First-principles data

Within r²SCAN, vacancy-type Frank partial with interstitial Al at its core, in silicon (No. 227) (Burgers vector 1/3⟨111⟩, line along ⟨110⟩, fault plane (111), core structure: 5/7 ring, with every atom fourfold, one defect per 15.4 Å of line) (remark: not checked against measurements) is found to have a transition level above the bulk valence band (+1/0, at the core) of 0.25 eV and a transition level above the bulk valence band (0/-1, at the core) of 0.48 eV.
Within r²SCAN, interstitial C at the core of the basal 90° Shockley partial dislocation with Si core atoms in silicon carbide (No. 186) (4H polytype, Burgers vector 1/3⟨1-100⟩, line along ⟨11-20⟩, glide plane (0001), core structure: glide set, with the double-period reconstruction, one defect per 12.3 Å of line) (remark: not checked against measurements) is found to have a transition level above the bulk valence band (-1/-2, in the bulk) of 2.32 eV.